DFT results

pyrochlore Dy2O7Ti2 by r²SCAN → average Dy vibrational frequency ωav 109 cm⁻¹, average Ti vibrational frequency ωav 276 cm⁻¹, average O vibrational frequency ωav 424 cm⁻¹
MgSeO3·6H2O (No. 146) by r2SCAN+rVV10 → average Mg vibrational frequency ωav 315 cm⁻¹, average H vibrational frequency ωav 1676 cm⁻¹, average Se vibrational frequency ωav 238 cm⁻¹, average O vibrational frequency ωav 408 cm⁻¹